{"formula": "ScZnAlO4", "sg": "R3m", "xc": "rigid-ion Morse (force field)", "bulk modulus B_0 [GPa]": 201}
{"formula": "Cs3Bi3SeS5", "sg": "Cm", "xc": "PET-OMAD-S (machine-learned potential)", "polycrystalline shear wave velocity [km s⁻¹]": 1.814, "θ_D from the mean sound velocity [K]": 193.2}
{"formula": "RbNaAu4P2", "sg": "I-4", "xc": "GW (G0W0 from r2SCAN)", "calculated energy band gap [eV]": 0.74}
{"formula": "BaCaCu2Zn2", "sg": "P-3m1", "xc": "DFT-r2SCAN", "D_calc [g/cm³]": 5.214, "average nearest-neighbour interatomic distance [angstrom]": 2.796, "lattice parameter a [angstrom]": 4.422, "c lattice constant [angstrom]": 8.187, "average distance from the Cu site to its 3 nearest neighbors [angstrom]": 2.553}